Simulation summary

Hg4ZnSe2Te3 (No. 119) was studied in DFT (PBEsol), where its formation energy equals -0.21 eV/atom. Within r2SCAN meta-GGA, NiPdMg2 (No. 123) (remark: without LO-TO splitting) is found to have a highest zone-center phonon frequency of 328 cm-1. Mg4SSe2Te (P-4m2) (+1.6% uniaxial strain along [110]) was studied in PET-OMat-S (machine-learned potential), where its energy relative to the unstrained cell equals 0.691 meV/atom and its uniaxial stress, positive in tension equals 0.470 GPa. PdZr2Sb3 (No. 115) (under biaxial strain of +1.5% in the (001) plane) was studied in HSE06 hybrid DFT, where its lowest optical phonon at the zone centre (negative if imaginary) equals 50.13 cm⁻¹.